| Crystal | Symmetry | System | Functional | Remark | Result |
|---|---|---|---|---|---|
| wz-AlN:Zn,Si with 16.7% Zn and 16.7% Si as percentages of all cation sites | - | (0001) film at -1% biaxial strain, one quasi-random Al32Zn8Si8N48 cell, single domain | r²SCAN+rVV10 | not checked against measurements | piezoelectric tensor element e33 1.03 C/m2; piezoelectric tensor element e31 -0.60 C/m2; piezoelectric tensor element e15 -0.38 C/m2; thin-film piezoelectric stress constant e31,f (clamped) -0.87 C/m2 |
| diamond cubic Si | Fd-3m | vanadium (V, which isn't a vacancy) on Si's site, charge -1, spin 1, about Td symmetry | r²SCAN on HSE06 geometries | - | total net spin on silicon atoms -0.05 electrons; total net spin on vanadium atoms 2.06 electrons |
| Ti vacancy in amorphous TiN | - | mean over sites | PBEsol on r²SCAN geometries | not checked against measurements; a learned potential made the glass; sites were chosen for an easy hop of the host's atom | Ti vacancy formation energy, bulk titanium reference 2.98 eV |
| amorphous In-Ga-Zn oxide (In:Ga:Zn = 2:1:1) | - | random atom, defect-free | r²SCAN ΔSCF | not checked against measurements; a learned potential made the glass | average Zn 2p chemical shift from the mean zinc binding energy in the defect-free film (14 sites) -0.11 eV; lowest of 14 site-resolved zinc 2p binding-energy shifts, with the zinc mean in the defect-free film taken as zero -0.49 eV; Zn 2p binding energy minus its mean over Zn atoms in the defect-free film, highest of 14 sites 0.45 eV; 1σ spread of the Zn 2p core-level binding-energy shift over 14 sites 0.28 eV |
| SnO2:Zr (P42/mnm, 2.08% of Sn sites, [Zr] = 5.7×10²⁰ cm⁻³) | - | periodic array of neutral dopants, at the undoped r2SCAN lattice, no spin-orbit coupling | r²SCAN | not checked against measurements | mean energy E_d − E_v of the Zr-derived d level within the conduction band 4.45 eV; E_min − E_VBM for the Zr d level in the conduction band 4.29 eV; E_top − E_VBM for the Zr d level in the conduction band 4.58 eV; proportion of states occupied in the conduction-band Zr d level 0.0 %; fraction of the conduction-band Zr d level localized on Zr 47 % |
| a free-standing (110) film of 10 cation layers cut from polar orthorhombic (Pca21) ZrO2 | - | polar axis c, bare | r²SCAN+rVV10 | the same calculation in HSE06 missed its lab check; the k-mesh can miss a band edge | mean bulk-based ionization potential (IP) of the top and bottom surfaces 6.11 eV |
| aqueous conversion of [Cd(C3H2O4)(H2O)6] (capped trigonal prismatic, singlet, ligand bound by 1 carboxyl O) to [Cd(C3H2O4)(H2O)5] (octahedral, singlet, ligand bound by 1 carboxyl O) | - | balanced by liquid water; ligand, in any protonation state: malonate | ωB97M-V/SMD//B3LYP-D4 with 12 explicit outer waters and a learned potential's vibrations | not checked against measurements; unsure by about 10 kJ/mol | standard ΔG at 25 °C 3.0 kJ/mol |
| a free-standing (100) film of 9 cation layers cut from anatase (I41/amd) TiO2 | - | bare | r²SCAN+rVV10 | not checked against measurements | surface energy σ (mean of both faces) 1.0 J/m²; magnitude of the vacuum-level offset between the two faces 0.01 eV |